First-principles data

| Compound | System | Functional | Remark | Result |
|---|---|---|---|---|
| interstitial H in amorphous In-Ga-Zn oxide (In:Ga:Zn = 2:3:1) | mean over sites, Fermi level at the conduction band minimum, against ½H2 | DFT-r2SCAN | a learned potential made the glass; not checked against measurements; some of its traps are shallow in r2SCAN, and may ionise in a larger cell | charged-state formation energy (q = -1) 0.82 eV |
| CH3N(C)CH2CNC on the (0001) surface of cobalt | - | r²SCAN+rVV10//rev-vdW-DF2 | the same calculation in rev-vdW-DF2 missed its lab check; its magnetic state may differ from rev-vdW-DF2's | formation energy E_f with respect to gaseous CH4, NH3 and H2 8.19 eV |
| interstitially incorporated H close to where the HfO2/SiO2 stack meets a strained Si0.75Ge0.25(001) layer pseudomorphic to Si | 1.0 Å into the Si0.75Ge0.25 from interface 1, the upper (001) face of Si0.75Ge0.25 against SiO2, bonded to 2 Si at charge +1, bonded to 1 Si at charge -1, Fermi level at the VBM of Si0.75Ge0.25, against H2 molecules | HISS | one site in one model; probably a metastable form; its depth differs with its charge; not checked against measurements | ΔHf (q = -1) 1.99 eV |
| CHC adsorbed on Co/Si-terminated CoSi(100) | - | rev-vdW-DF2 | this method missed its lab check | ΔE_form (ref. CH4(g) and H2(g)) 3.26 eV |
| cyclo[C(CH2CH3)(SiCl2)CHCHCHCH] adsorbed on Ni-terminated δ-Ni2Si(100) (axes b < a < c) | - | optB88-vdW//rev-vdW-DF2 | the same calculation in rev-vdW-DF2 missed its lab check | E_f (vs. CH4(g), SiH4(g), HCl(g), H2(g)) 2.64 eV |
| O_i defect in amorphous Ga-Zn oxide, cation ratio Ga:Zn = 1:1 | at a site where it rests at charge 0 as a peroxide ion, with O bonded to Zn at 1.99 Å, Ga at 2.01 Å, and O bonded to Ga at 1.89 Å, Fermi level at the conduction band minimum, against ½O2 | HISS | a learned potential made the glass; not checked against measurements, and a related check on crystals missed; one site in one model | charged-state formation energy (q = 0) 0.98 eV |
| Cl on O's site in amorphous InGaZnO4 of low density (5.53 g/cm³) | at an O site originally bonded to Ga at 1.86 Å, Zn at 1.94 Å, In at 2.32 Å, In at 2.40 Å, Fermi level at the conduction band minimum, against ½Cl2 and ½O2 | DFT-HSE06 | a learned potential made the glass; not checked against measurements; one site in one model; the ion has left its site, so it's more like an interstitial near a neutral vacancy; includes a lasting rearrangement of the glass | charged-state formation energy (q = -1) 2.55 eV |
| Ru(10-15) slab with adsorbed atomic Al | - | rev-vdW-DF2 | this method missed its lab check | E_f vs. bulk Al -1.88 eV |
| Al(acac)(CH3) adsorbed on Al/Co-terminated CoAl(110) | acac: acetylacetonate | RPBE//rev-vdW-DF2 | the same calculation in rev-vdW-DF2 missed its lab check; the program warned about an electronic state | formation energy ΔEf with respect to solid aluminum and gaseous CH4, H2O and H2 5.09 eV |
| C2H5 adsorbed at the Ru/Si-terminated (110) face of CsCl-type RuSi | - | r²SCAN+rVV10//rev-vdW-DF2 | the same calculation in rev-vdW-DF2 missed its lab check | ΔE_form (ref. CH4(g) and H2(g)) 1.35 eV |
| (H2)_i in amorphous In–Ga–Zn–O (In:Ga:Zn = 3:2:1) | average over void-adjacent sites, EF = EC, referenced to gas-phase H2 | DD-PBE0 | a learned potential made the glass; not checked against measurements | formation energy of molecular H2 (q = 0) 0.27 eV |
| CH3C(O)CC(CH2)O on the (110) surface of molybdenum | - | rev-vdW-DF2 | this method missed its lab check | formation energy E_f with respect to gaseous CH4, H2O and H2 2.91 eV |
| AlCpI adsorbed on Al/Ir-terminated IrAl(110) | - | optB88-vdW//rev-vdW-DF2 | the same calculation in rev-vdW-DF2 missed its lab check | formation energy ΔEf with respect to solid aluminum and gaseous CH4, HI and H2 1.67 eV |
| Sc(N(CH3)2)2 adsorbed on Al/Sc-terminated Al3Sc(111) | - | r²SCAN+rVV10//rev-vdW-DF2 | the same calculation in rev-vdW-DF2 missed its lab check | formation energy ΔEf with respect to solid scandium and gaseous CH4, NH3 and H2 1.37 eV |
| TaHBr4 surface species on an Al3Ta(110) slab with aluminum termination | - | r²SCAN+rVV10//rev-vdW-DF2 | the same calculation in rev-vdW-DF2 missed its lab check | formation energy relative to Ta(s), HBr(g) and H2(g) -6.02 eV |
| SiH2I adsorbed on Si-terminated ZrSi2(021) (axes c < a < b) | - | rev-vdW-DF2 | this method missed its lab check | formation energy E_f with respect to gaseous SiH4, HI and H2 -1.94 eV |
| N on O's site in amorphous In-Ga-Zn oxide (In:Ga:Zn = 1:2:1) | at an O site originally bonded to Ga at 1.84 Å, Zn at 1.88 Å, Ga at 1.88 Å, Fermi level at the conduction band minimum, against ½N2 and ½O2 | DFT-r2SCAN | a learned potential made the glass; not checked against measurements, and a related check on crystals missed; a single hole may be bound too weakly; one site in one model; may include the glass's own relaxation | charged-state formation energy (q = 0) 4.21 eV |
| Rh(C2H5)F2 on Al/Rh-terminated RhAl(110) | - | rev-vdW-DF2 | this method missed its lab check | formation energy ΔEf with respect to solid rhodium and gaseous CH4, HF and H2 0.61 eV |
| CH3NH on N-terminated ε-TaN(10-11) | - | RPBE//rev-vdW-DF2 | the same calculation in rev-vdW-DF2 missed its lab check | formation energy E_f with respect to gaseous CH4, NH3 and H2 -0.21 eV |
| CH3CCHC on Ni/Si-terminated NiSi(111) | - | RPBE//rev-vdW-DF2 | the same calculation in rev-vdW-DF2 missed its lab check | ΔE_form (ref. CH4(g) and H2(g)) 4.98 eV |
| N on O's site in amorphous In-Zn oxide (In:Zn = 1:5) | at an O site originally bonded to Zn at 1.94 Å, Zn at 1.96 Å, Zn at 1.96 Å, Zn at 2.03 Å, Fermi level at the conduction band minimum, against ½N2 and ½O2 | DD-PBE0 | a learned potential made the glass; not checked against measurements, and a related check on crystals missed; a single hole may be bound too weakly; one site in one model | charged-state formation energy (q = 0) 4.95 eV |
| CH3NC(CH2)N surface species on a NiSi2(111) slab with silicon termination | - | r²SCAN+rVV10//rev-vdW-DF2 | the same calculation in rev-vdW-DF2 missed its lab check | formation energy E_f with respect to gaseous CH4, NH3 and H2 3.67 eV |
| (O2)_i in amorphous In–Ga–Zn–O (In:Ga:Zn = 3:1:2) | at a site beside a void where it rests at charge 0 as a triplet O2 molecule, with O bonded to In at 2.64 Å, and O bonded to In at 2.53 Å, In at 2.59 Å, Fermi level at the conduction band minimum, against O2 gas | DFT-r2SCAN | a learned potential made the glass; not checked against measurements, and a related check on crystals missed; without dispersion; one site in one model | charged-state formation energy (q = 0) 1.48 eV; charged-state formation energy (q = -1) 0.77 eV; charged-state formation energy (q = -2) -0.15 eV |
| self-trapped holes (a peroxide at charge +2) in amorphous In-Ga oxide (In:Ga = 1:2) | on atoms within a few Å of an O site at the top of the valence band, originally bonded to Ga at 1.80 Å, In at 2.13 Å, In at 2.20 Å, Fermi level at the conduction band minimum, against the perfect film | DD-PBE0 | a learned potential made the glass; not checked against measurements, and a related check on crystals missed; a single hole may be bound too weakly; one site in one model | charged-state formation energy (q = +1) 2.50 eV |
| N2 interstitial in amorphous In-Zn oxide with a cation ratio of In:Zn = 5:1 | site: beside a void, species at charge 0: N2 molecule, metal bonds: none for one N and In at 2.61 Å for the other, Fermi level: CBM, reference: N2 gas | HISS | a learned potential made the glass; not checked against measurements; without dispersion; one site in one model | charged-state formation energy (q = 0) 1.11 eV |
| CH2CHCHC adsorbed on Mo/Si-terminated tetragonal MoSi2(110) | - | RPBE//rev-vdW-DF2 | the same calculation in rev-vdW-DF2 missed its lab check | ΔE_form (ref. CH4(g) and H2(g)) 4.91 eV |
| silicon vacancy (V_Si) in the vicinity of the Si(001)-HfO2 interface | 3.1 Å into the Si from interface 1, the upper (001) face of Si against HfO2, at a site bonded to 4 Si, Fermi level at the VBM of Si, against Si | DFT-r2SCAN | one site in one model; includes a wider rearrangement of the stack; the carrier is trapped on other atoms nearby; not checked against measurements | ΔHf (q = +1) 2.86 eV |
| O vacancy occupied by two H in amorphous Ga2O3 | averaged over sites, EF = CBM, ½O2 and ½H2 references | HISS | a learned potential made the glass; not checked against measurements | charged-state formation energy (q = +2) 5.98 eV; charged-state formation energy (q = 0) 4.72 eV |
| Cl occupying the oxygen site in amorphous 1:1:2 In-Ga-Zn oxide | O site coordinated by two Zn (1.98, 2.13 Å) and two In (2.11, 2.21 Å) in the pristine host, Fermi level at CBM, relative to ½Cl2 and ½O2 | DFT-r2SCAN | a learned potential made the glass; not checked against measurements; one site in one model | charged-state formation energy (q = +1) 1.61 eV |
| one added water molecule (whole or as two hydroxyls) in amorphous In-Ga oxide (In:Ga = 1:1) | at a site beside a void where it rests at charge 0 as two hydroxyls, with O bonded to In at 2.13 Å, In at 2.21 Å, and O bonded to In at 2.13 Å, In at 2.14 Å, Fermi level at the conduction band minimum, against water vapour | HISS | a learned potential made the glass; not checked against measurements, and a related check on crystals missed; without dispersion; one site in one model | charged-state formation energy (q = 0) -0.76 eV |
| SiClOC(CH3)(CHC(CH3)(O)) adsorbed on Si-terminated MnP-type RhSi(011) (axes b < a < c) | - | r²SCAN+rVV10//rev-vdW-DF2 | the same calculation in rev-vdW-DF2 missed its lab check | formation energy referenced to gas-phase CH4, H2O, SiH4, HCl and H2 1.51 eV |
| V_O near the a-HfO2/a-InGa3Zn2O8 interface | 3-coordinated site (all Hf) in a-HfO2, 2.0 Å away from interface 2, EF at the top of the a-InGa3Zn2O8 valence band, μ set by molecular O2 | DFT-r2SCAN | one site in one model; not converged with the cell's size; a lower structure may be missing; not checked against measurements | ΔHf (q = +2) 0.54 eV |